When N$_{4}$RuTi$_{2}$Zr (P-6m2) is calculated with LDA, the density of states N(E) averaged over approximately E$_{F}$ ± 0.2 eV is 0.675 states/eV per atom. When Se$_{4}$TeZr (C2/m) is calculated with evGW0@r2SCAN, the computed minimum direct energy gap is 1.072 eV.